{"compound": "Mo5N4", "space_group": "R-3m, no. 166", "method": "r²SCAN", "incompressibility [GPa]": 357}
{"compound": "AgCuZnAlSe4", "space_group": "I-4", "method": "r2SCAN+rVV10", "incompressibility [GPa]": 67}